Crystal; System; Theory; Remark; Result
gaseous CuCp(CNMe); name: (cyclopentadienyl)(methyl isocyanide)copper; r²SCAN-D4//ωB97X-D3(BJ); "not checked against measurements; the ion is at best metastable; a dipole-bound anion wouldn't show in this basis"; adiabatic electron affinity 0.05 eV
gaseous SiF3(NEt2); name: (diethylamino)trifluorosilane; ωB97M-V//ωB97X-D3(BJ); "not checked against measurements; the ion is at best metastable; a dipole-bound anion wouldn't show in this basis"; adiabatic electron affinity -0.82 eV
gaseous HBr; name: hydrogen bromide; B2GP-PLYP-D3(BJ)//ωB97X-D3(BJ); "not checked against measurements; the ion is at best metastable"; "adiabatic electron affinity EA_ad (anion fragments into a weakly bound complex) -0.18 eV; anion vertical detachment energy (anion consists of loosely bound fragments) 2.53 eV"
gaseous SiF3OSiF2; -; ωB97M-V//ωB97X-D3(BJ); not checked against measurements; adiabatic electron affinity 2.89 eV
gaseous Cr(CO)2; name: dicarbonylchromium; B2GP-PLYP-D3(BJ)//ωB97X-D3(BJ); "not checked against measurements; a ground state's spin is unsure"; "adiabatic electron affinity 0.73 eV; vertical electron detachment energy of the anion 0.85 eV"
gaseous BHCl2; name: dichloroborane; CCSD(T)//ωB97X-D3(BJ); not checked against measurements; "adiabatic electron affinity 0.22 eV; vertical electron detachment energy of the anion 1.20 eV"
gaseous CrO(OH); name: hydroxooxochromium; B2GP-PLYP-D3(BJ)//ωB97X-D3(BJ); not checked against measurements; adiabatic electron affinity 1.11 eV
gaseous Zn(OH)(dmap); name: (1-dimethylamino-2-propoxo)(hydroxo)zinc; ωB97M-V//ωB97X-D3(BJ); "not checked against measurements; the ion is at best metastable; a dipole-bound anion wouldn't show in this basis"; adiabatic electron affinity -0.18 eV
gaseous SbH2Ph; name: dihydrido(phenyl)antimony; PBE0-D3(BJ)//ωB97X-D3(BJ); "not checked against measurements; the ion is at best metastable"; "adiabatic electron affinity -0.27 eV; vertical electron detachment energy of the anion 0.79 eV"
gaseous TeCl4; name: tellurium tetrachloride; CCSD(T)//ωB97X-D3(BJ); -; adiabatic electron affinity 3.21 eV
gaseous (CH3)2SiHOSi(CH3)2; -; ωB97M-V//ωB97X-D3(BJ); not checked against measurements; adiabatic electron affinity 1.17 eV
gaseous TaCl3(dmp); name: trichloro(3-dimethylaminopropyl)tantalum; ωB97M-V//ωB97X-D3(BJ); not checked against measurements; adiabatic electron affinity 1.18 eV